Compound	Space group	Method	CBM effective mass [mₑ]
rhombohedral FrPbAs	R3m	r2SCAN+rVV10	0.56
antifluorite potassium sulfide	-	r2SCAN+rVV10	0.38
trigonal Tm2H2BrCl3	P3m1	r2SCAN+rVV10	0.97
tetragonal Cs2RbZrOF5	I4mm	r²SCAN	0.51
Li2CaGeO4	I-42m	r²SCAN	0.49
rhombohedral AlGePo	R-3m	r2SCAN+rVV10	0.07
Sr3CaO4	Pm-3m	r²SCAN	0.54
monoclinic K2Be2O3	P21/c	r²SCAN	0.51